Computed values

[r2SCAN] OZn, defect pair of an Ag dopant on a Zn site and an O-site vacancy (Ag(Zn)–V(O)), charge +1, atom: Zn with 3 O at 1.89 to 1.91 Å, 2.3 Å from the defect: ground-state q_Bader(Zn) = 1.18 e, change in Zn Bader charge relative to the perfect crystal = -0.09 e
[r2SCAN] InGaZnO4 [P2/m], Zn on Ga's site, Ga and Zn ordered in rows, charge -1: average Bader charge of 4 Zn atoms 3.3 Å from the defect center = 1.32 e, Bader charge of one In atom 3.6 Å from the defect center = 1.93 e